Computed values

| Compound | Space group | Case | experiment | Method | Remark | Result |
|---|---|---|---|---|---|---|
| L12 PtNi3 | Pm-3m | - | a = 3.65 Å (L1_2) | r2SCAN | - | lattice parameter a 3.625 angstrom |
| Ta2FeS6 | C2/m, #12 | - | - | rVV10 | - | volume per atom 19.6 Å³ per atom |
| InSrBa2 | P4mm, #99 | - | - | HSE06 | - | density of states within about 0.4 eV of the Fermi energy 0.985 states/eV per atom |
| W4B3 | C2/m | (010) surface, 7.7 Å film | - | HSE06 | - | work function 4.68 eV |
| Ir2TaZr | P4/mmm, #123 | Co-for-Ir substitution, 1/16 substitution | - | rMS-RPBEl | - | density of states within about 0.4 eV of the Fermi energy 0.714 states/eV per atom |
| Na2KPO3S | Cm, #8 | - | - | DD-r2SCANH | - | theoretical widest gap in the density of states around EF 7.304 eV; theoretical HOMO-LUMO energy gap ΔEHL 7.304 eV |
| TaAu5 | C2/m | (100) surface, 17.9 Å film | - | HISS | - | work function 4.40 eV |
| Sc7Y | Fm-3m, #225 | neutral missing Sc atom (next to 10 Sc and 2 Y), Y-rich limit, 32-atom supercell | - | LDA | doubtful: it includes the strain energy of another functional's geometry | ΔEf 2.10 eV |
| enargite-type Cu3PS4 | - | - | - | HSE06 | - | theoretical widest gap in the density of states around EF 2.280 eV; theoretical HOMO-LUMO energy gap ΔEHL 2.280 eV |
| ZnIrLa(11-20) | P-6m2, #187 | film thickness 4.3 Å | - | HSEsol | - | theoretical energy band gap 0.00 eV |
| GaAl2BAs4 | Pmm2 | neutral B vacancy, 64-atom cell, from the pure elements | - | r2SCAN | - | ΔEf 1.83 eV |
| LiK2BO3 | P1, #1 | - | - | HSE06 | - | lattice parameter a 8.724 angstrom; b lattice parameter 6.102 angstrom; c lattice constant 7.377 angstrom |
| ScAsS | P4/nmm | (100) surface, 10.9 Å film | - | HISS | - | theoretical direct gap Eg,dir 1.178 eV |
| SnZnNb14 | P4/mmm, #123 | Zr-for-Nb substitution (site 1 of 5), 1/28 substitution | - | PBEsol | - | ΔE_sub 0.57 eV |
| HgCaO2 | P63/mmc, #194 | - | - | PBEsol | - | formation energy -1.82 eV/atom |
| CoCl3 | C2/m, #12 | Sn-for-Co substitution, 1/8 substitution | - | r2SCAN | doubtful: the cells may be in different spin or electronic states, so their differences needn't come from the stated change | total spin moment per cell 27 Bohr magnetons; maximum site-projected spin moment 2.910 Bohr magnetons |
| Sc3NiAl5 | P-62m | (10-10) surface, 11.6 Å film | - | PBEsol | - | surface energy γ 1.63 J/m2 |
| Pd2Ca4N | I4/mmm, #139 | - | - | PBEsol | - | formation energy -0.59 eV/atom |
| V2TaTiO6 | R3, #146 | neutral vanadium-on-Ti antisite defect, 40-atom supercell | - | r2SCAN | - | average outward breathing displacement of the defect's nearest neighbours 0.023 angstrom; largest atomic shift in the host crystal 0.046 angstrom |
| NaCdSbS3 | C2/c | neutral Cd vacancy (site 1 of 2), 24-atom cell | - | r2SCAN | - | average outward breathing displacement of the defect's nearest neighbours 0.416 angstrom; largest atomic shift in the host crystal 0.496 angstrom |
| NbTi5ZrN7 | Cm, #8 | Se-for-N substitution (site 1 of 7), 1/21 substitution | - | r2SCAN | - | lattice parameter a 10.26 angstrom; b lattice parameter 3.087 angstrom; c lattice constant 9.258 angstrom; average distance from the dopant site to its 6 nearest neighbors 2.420 angstrom; relative change in volume per atom 3.548 % |
| Al3InP2As2 | P-4m2, #115 | neutral As-on-Al antisite defect (next to 2 As and 2 P), 32-site supercell, all Δμ = 0 relative to the elemental phases | - | HSE06 | doubtful: it includes the strain energy of another functional's geometry | ΔEf 2.91 eV |
| Ga2La5 | C2/c, #15 | - | - | r2SCAN | - | density of states within about 0.4 eV of the Fermi energy 1.130 states/eV per atom |
| Fe2Sb2SeS | P-1, #2 | - | - | MS-PBEl | doubtful | me* 1.93 mₑ |